bare Mo(110), reaction MoCl5 → MoCl4* + Cl* at a full inhibitor layer of acetylacetone (enol) (bound by Hacac → C5H7O2* + ½ H2; 3.3 per nm²), 1.54 nm² cell; optB88-vdW//r2SCAN+rVV10 (remark: not checked against measurements; a product has no bond to the surface, and might desorb); reaction energy from the separated reactants to the adsorbed products: -1.13 eV
amorphous SiO2 with 4.1 OH per nm², reaction O-[C3H9Si]* + MoOF4 → O-MoOF3* + [C3H9Si]F at a full inhibitor layer of (dimethylamino)trimethylsilane (bound by SiMe3(NMe2) + H* → SiC3H9* + C2H7N; 2.8 per nm²), 1.45 nm² cell; rev-vdW-DF2//r2SCAN+rVV10 (remark: not checked against measurements; one patch of a glass that a learned potential made; the slab has a lower form); reaction energy from the separated reactants to the adsorbed products: -0.65 eV
Si(111), with one F on each top Si atom, etch step (*Si)3Si• + FNO(g) → (*Si)3SiF + NO(g) (the dangling bond taking F from FNO), 1.15 nm² cell; HSE06-D3(BJ)//r2SCAN+rVV10 with a CCSD(T) cluster correction (remark: not checked against measurements); energy change of reaction, separated reactants to products after desorption: -3.16 eV; reaction energy before product desorption, relative to the separated reactants: -3.24 eV; product desorption energy: 0.08 eV
*CHCOH → *CCOH + *H over Cu(111); rev-vdW-DF2 (remark: not checked against measurements); reaction energy with each species adsorbed separately: 0.85 eV
otherwise unpassivated Si(001)-(2×1) with Ge in the topmost layer, reaction SiH2Cl* → SiHCl* + H* (decomposition of an adsorbed fragment; the group's H moves to a surface Ge atom that is three or more bonds from its site, and its Si atom bonds to a surface Ge atom that is three or more bonds from its site) at the two atoms of one dimer (Ge-SiH2Cl and Ge-Cl), surface cell area 2.36 nm²; rev-vdW-DF2//r2SCAN+rVV10 (remark: not checked against measurements; a state with two lone dangling bonds may have a lower, spin-polarized form; other bonds change too); ΔrE: 1.48 eV
reaction HCl* → Cl* + H* on Si-terminated tetragonal MoSi2(112) precovered with 3.2 Cl per nm², 1.24 nm² surface supercell; r2SCAN+rVV10//rev-vdW-DF2 (remark: not checked against measurements); reaction energy with each species adsorbed separately: -1.19 eV
the reaction Mo(N(CH3)2)(NH)* + H* → Mo(NH)* + HN(CH3)2* on Mo/N-terminated β-Mo2N(001); r2SCAN+rVV10//rev-vdW-DF2 (remark: this method puts whole depositions too far uphill; the program warned about an electronic state); reaction energy with each species adsorbed separately: 1.31 eV
hydrogenated amorphous silicon carbon nitride (SiCN:H) with 21 at.% H (model composition Si46N32C26H28), reaction Si-N + NH3 → Si-NH2 + H-N of one molecule with one Si-N bond, one representative bond, length 1.81 Å, reacting Si center with 3 N and 1 C neighbors, departing N with 3 Si at 113° and 121° relative to the bond; r2SCAN on r2SCAN+rVV10 geometries (remark: the same calculation in r2SCAN+rVV10 missed its lab check on reaction energies; the glass is a bond-switching model; other bonds change too; this glass's gap and easiest reactions may be those of defects); net reaction energy E_rxn (reference: molecule in vacuum and empty glass matrix, negative values favorable): 2.01 eV
clean ruthenium (0001) surface, reaction HfCl4 → HfCl3* + Cl* at a full inhibitor layer of methanesulfonic acid (bound by MeSO3H → CH3SO3* + ½ H2; 5.7 per nm²), less one molecule per cell,, 1.57 nm² surface unit cell; optB88-vdW//r2SCAN+rVV10 (remark: not checked against measurements; a product has no bond to the surface, and might desorb; includes a rearrangement of the surface; the inhibitors move aside, over an unknown barrier); reaction energy from the separated reactants to the adsorbed products: -1.37 eV
amorphous Si3N4 with 4.3 NH2 and 4.3 NH per nm², reaction N-H* + Ru(tmm)(CO)3 → N-Ru(CO)3(tmm·H)* (Ru(tmm)(CO)3 = tricarbonyl(trimethylenemethane)ruthenium) at a full inhibitor layer of methanesulfonic acid (bound by MeSO3H + NH2* → CH3SO3* + NH3; 3.4 per nm²), 1.16 nm² cell; r2SCAN+rVV10 (remark: not checked against measurements; its edge-sharing tetrahedra may be unusually reactive; one patch of a glass that a learned potential made; the slab has a lower form); reaction energy from the separated reactants to the adsorbed products: 0.77 eV
clean (100)-oriented TiN surface, reaction Et2S2 → C2H5S* + C2H5S* (Et2S2 = diethyl disulfide), 1.16 nm² surface unit cell; RPBE//r2SCAN+rVV10 (remark: not checked against measurements); E(adsorbed products) − E(separated reactants), with the surface annealed: -1.29 eV
*HN(CH3)2 → *N(CH3)2 + *H over Ir(111); RPBE//rev-vdW-DF2 (remark: not checked against measurements); reaction energy with each species adsorbed separately: 0.54 eV
*CH3CH(CH3)OH → *CH3CH(CH2)OH + *H over Rh(111); RPBE//rev-vdW-DF2 (remark: not checked against measurements); reaction energy with each species adsorbed separately: 0.27 eV
the reaction IrF4* → IrF3* + F* on Al/Ir-terminated IrAl(110); RPBE//rev-vdW-DF2 (remark: this method puts whole depositions too far uphill); reaction energy with each species adsorbed separately: -0.53 eV
CH3CH(CH3)NC(CH3)NC(CH2)CH3(ads) → CH3C(CH2)NC(CH3)NC(CH3)CH3(ads) + H(ads) on Ni-terminated δ-Ni2Si(100) (axes b < a < c); RPBE//rev-vdW-DF2 (remark: not checked against measurements); reaction energy with each species adsorbed separately: 0.54 eV
surface reaction SiH2Cl_ads → SiHCl_ads + H_ads on CoSi2(110), Co/Si termination; r2SCAN+rVV10//rev-vdW-DF2 (remark: not checked against measurements); reaction energy with each species adsorbed separately: 0.01 eV